[HSE06] cubic Cs2NaYbCl6 (Fm-3m), +1.2% equibiaxial strain in (001): volume = 31.5 Å³/atom
[r²SCAN] monoclinic Ag2ZnSnSTe3 (Cm): volume = 29.6 Å³/atom